Calculated properties

1. B4C (space group #8): the study of doping limits (r2SCAN, against HSE06's band edges) n-type doping limit (E_CBM − E_F) 2.33 eV, p-type pinning energy relative to the VBM -0.58 eV
2. Ga2BiS4 (space group #126): the study of doping limits (r2SCAN, against HSE06's band edges) n-type doping limit (E_CBM − E_F) 0.72 eV
3. CuGe12Si16P3 (space group P1): the study of doping limits (r2SCAN, against HSE06's band edges) n-type doping limit (E_CBM − E_F) 1.09 eV, p-type pinning energy relative to the VBM 0.38 eV
4. Aurivillius-phase W2Bi2O9 (space group #60): the study of doping limits (r2SCAN, against HSE06's band edges) n-type doping limit (E_CBM − E_F) 0.17 eV, p-type pinning energy relative to the VBM 1.46 eV